Computed values

Crystal, Case, Method, Remark, ⁶⁹Ga isotropic hyperfine coupling [MHz], Ga-69 dipolar hyperfine constant A_dip (A∥ = A_iso + 2A_dip) [MHz]
wurtzite GaN, "point defect Au_{i}, charge +2, spin 1/2, about Cs symmetry, nucleus: Ga with 4 N at 1.94 to 1.96 Å, 3.24 Å from the atom with the most spin", PBEsol on HSE06 geometries, the isotropic part lacks core polarization, -7.65, 0.45